Simulation summary

Al3BN4 (Cm) was studied in r2SCAN meta-GGA, where its principal component of the electric field gradient at the boron site equals -0.81 ×10²¹ V/m², its η of the EFG at B equals 0.51, its unsigned quadrupole coupling constant (QCC) of B equals 0.792 MHz and its frequency of the uppermost B NQR line equals 0.412 MHz.